DFT results

According to r2SCAN meta-GGA, a Ga atom (bonded to 4 O; 3.03 Å from the defect) at interstitial H (charge +1; as a hydroxyl; nearest metals Ga at 2.3 Å, Ga at 2.4 Å, In at 2.6 Å, Ga at 3.0 Å and Ga at 3.0 Å) in amorphous InGaZnO4 quenched at 3 K/ps (remark: not checked against measurements; a learned potential made the glass; without the cell's charged background, about 0.2 eV higher per unit of positive charge; with the core hole its sign may differ) has a Ga 1s binding energy shift in the initial-state approximation, relative to the Ga mean in the pristine film of 0.36 eV and a defect-induced initial-state shift in the Ga 1s binding energy of the same atom of 0.20 eV.
According to r2SCAN meta-GGA, a Ga atom (bonded to 4 O; 3.29 Å from the defect) at interstitial H (charge +1; as a hydroxyl; nearest metals Ga at 2.3 Å, Zn at 2.4 Å, Ga at 3.3 Å, Zn at 3.3 Å and Zn at 3.4 Å) in a-In–Ga–Zn–O with cation ratio In:Ga:Zn = 1:3:2 (remark: not checked against measurements; a learned potential made the glass; without the cell's charged background, about 0.2 eV higher per unit of positive charge; with the core hole its sign may differ) has a Ga 1s binding energy shift in the initial-state approximation, relative to the Ga mean in the pristine film of 0.18 eV and a defect-induced initial-state shift in the Ga 1s binding energy of the same atom of 0.05 eV.